First-principles data

[r2SCAN] NaGe3P3 in Pmc21: highest hole effective mass in any crystal direction = 1.70 mₑ, separation ΔE between the top valence band and the next lower band at the hole band edge = 0.45 eV, minimum CB to CB+1 separation ΔE_min around the CBM = 0.58 eV, minimum splitting between the top two valence bands near the VBM = 0.00 eV, abs(Ec↑ − Ec↓) = 0.00 eV, absolute VBM offset between spin channels = 0.00 eV